DFT results

- amorphous SiO2 with 4.1 OH per nm², carrying the product of O-H* + RuCp2 → O-Ru(C5H5)* + CpH, reaction Ru(C5H5)* + H2 → RuH* + CpH, surface cell area 1.45 nm², p = 10 Pa: transition-state theory on HSE06-D3(BJ)//r²SCAN+rVV10 (remark: not checked against measurements; a lower path may exist; a structure isn't fully relaxed; one patch of a glass that a learned potential made; the precursor's own reaction is doubtful; the product can fall back, so it assumes a further step that takes 1 s; the slab has a lower form) log10 of the net rate per site in s⁻¹, ignoring competing reactions (150 °C) -14.6, log10 of the net rate per site in s⁻¹, ignoring competing reactions (250 °C) -13.9, log10 of the net rate per site in s⁻¹, ignoring competing reactions (350 °C) -13.5, log10 of the net rate per site in s⁻¹, ignoring competing reactions (450 °C) -13.2
- am-InGaZnO4 with a surface OH concentration of 6.9 per nm², surface Ga atom (bonded to 4 O, and to N of the adsorbate; 0.7 Å below the adsorbate-free surface's top heavy atom) beside reacted ZrCp(NMe2)3 (turned into C11H24N3Zr (with H from the slab, on Ga and O)), surface coverage 0.86 nm⁻²: HSE06 ΔSCF on r²SCAN+rVV10 geometries (remark: its lab check passed, but had no case like this; one small patch, and a learned potential made the glass; the surface is metastable, as it has a lower form; its calibration, in a metal, may not carry over; other products may be lower) core-level Ga 2p3/2 binding energy (from the vacuum level of the adsorbate-free surface, calibrated to one measured line) 1122.30 eV
- m-HfO2 (110) slab in vacuum (P21/c, 8 cation layers), HCl coverage of 1 per 38 Å² on each side: one-shot HSE06 on r²SCAN+rVV10 orbitals and geometries (remark: not checked against measurements; sensitive to the arrangement of H; the k-mesh can miss a band edge) ionisation energy (mean of both faces) 8.79 eV, electron affinity (mean of both faces) 3.03 eV, theoretical band gap (counting any surface states) 5.76 eV
- hydrogen interstitial (H_i) in a-In-Ga-Zn-O with In:Ga:Zn = 1:3:6, 154-atom model no. 7: DD-PBE0 + transition-state theory with r²SCAN prefactors (remark: a learned potential made the glass; the activation energy is too high, to judge by measurements) activation energy of the defect's diffusivity (charge +1, 100 to 400 °C) 1.14 eV, log10 of the diffusivity's Arrhenius prefactor in cm²/s (charge +1, 100 to 400 °C) -1.4